[LDA] Y₆AsSe₅ (C2/m), N-on-Se substitution (site 2 of 3), 1 in 15: density of states N(E) averaged over approximately EF ± 0.4 eV = 0.417 states/eV per atom
[r²SCAN] ZB InAs, W-on-In substitution, 1 in 16: a-axis length = 6.093 Å, avg. dopant–NN distance (4 neighbors) = 2.452 Å, atomic volume change ΔΩ/Ω0 = -0.756 %
[rVV10] Zr₃HfSe₆Te₂ (P3m1), Bi-on-Se substitution (site 2 of 6), 1 in 18: density of states N(E) averaged over approximately EF ± 0.4 eV = 0.316 states/eV per atom
[r²SCAN] IrRuTaMg (F-43m), neutral Ta-on-Ru antisite, 32-atom cell (remark: doubtful: the moment doesn't fit the electron count, so bands are partly filled on this k-mesh): total spin moment per cell = 2.359 μ_B, maximum site-projected spin moment = 1.087 μ_B
[r²SCAN] Ta₃S₅ (P1), Cl-on-S substitution (site 10 of 10), 5% Cl: a-axis length = 5.791 Å, b-axis lattice constant = 7.163 Å, c-axis lattice parameter = 7.902 Å, avg. dopant–NN distance (3 neighbors) = 2.543 Å, atomic volume change ΔΩ/Ω0 = 0.206 %
[TASK] HfK₂F₆ (P-62m) (remark: doubtful): electron effective mass m* = 2.88 m0
[SCAN0] Al₂In₃N₅ (R-3m): calculated largest energy gap near the Fermi level = 3.586 eV, calculated energy separation between the highest filled and lowest empty states = 3.586 eV [experiment: Al0.40In0.60N (alloy, P63mc): optical gap = 2.3 eV (film, 298 K, apparent gap, high residual carrier concentration, optical transmittance)]
[HSE06+D3] C₃NH₅Br (P-1), ultrathin sheet, 1 layer (remark: doubtful): reciprocal of the direction-averaged inverse hole effective mass = 2.985 m0